First-principles data

ordered SnZr0.5Ti0.5O3 [P4mm] | LDA | formation energy: -2.59 eV per atom